Calculated properties

| Compound | Space group | System | Method | Remark | Isotropic ⁴³Ca hyperfine coupling a [MHz] | Axial ⁴³Ca hyperfine coupling b (A∥ = a + 2b) [MHz] |
|---|---|---|---|---|---|---|
| alpha-Al2O3 | R-3c, rhombohedral | Ca_Al–Zr_Al complex, charge -1, spin 1/2, about C3 symmetry, nucleus: Ca with 6 O at 2.09 to 2.29 Å, part of the defect, 2.84 Å from the atom with the most spin | DD-PBE0 on HSE06 geometries | the isotropic part lacks core polarization | -2.30 | -0.69 |
| wurtzite AlN | - | Ca_Al–Zn_Al complex, charge 0, spin 1, about C1 symmetry, nucleus: Ca with 5 N at 2.17 to 2.82 Å, part of the defect, 2.23 Å from the atom with the most spin | hybrid DFT (HSE06) | the isotropic part lacks core polarization | -18.1 | -3.45 |
| monoclinic HfO2 | - | Ca_Hf center, charge -1, spin 1/2, about C1 symmetry, nucleus: Ca with 7 O at 2.20 to 2.41 Å, part of the defect, 2.28 Å from the atom with the most spin | PBEsol on HSE06 geometries | this charge is never the stable one; the isotropic part lacks core polarization | 1.74 | -0.21 |